Calculated properties

crystal & symmetry & case & method & result \\
\hline
ScIn5S9 & P63cm & carriers: electrons & HSE & HSE06 conduction-band effective mass in the light-mass direction 0.38 m_0; HSE06 electron effective mass along the heaviest direction 2.21 m_0; assured m*_DOS,e (HSE06) 1.62 m_0; HSE06 conduction-band complexity factor 5.4; assured Fermi surface complexity factor for electrons from HSE06 5.4; minimum vertical separation between the two lowest conduction bands near the CBM (HSE06) 0.00 eV \\
orthorhombic Y2ScH3O3 & Imm2 & - & r²SCAN & ρ 4.43 g/cm^3; E_hull (compound itself excluded from the hull) 40 meV atom⁻¹; cohesive energy 5.52 eV per atom \\
cubic Cs4PbSi3 & P-43n & - & HSE & calculated direct band gap 1.97 eV; bandgap calculated with spin–orbit coupling (SOC) 1.73 eV; ρ 3.99 g/cm^3; E_hull (compound itself excluded from the hull) 9 meV atom⁻¹ \\
hexagonal LiMgV4N6 & P6_322 & double counting: following, bands: r2scan, kelvin: 600, wavelength: 5000 & r2SCAN+DMFT at 600 K with no U on the anions, paramagnetic, from the conductivity under 0.5 eV & plasma energy ħω_p from σ1(ω) below 0.5 eV in dynamical mean-field theory 2.65 eV \\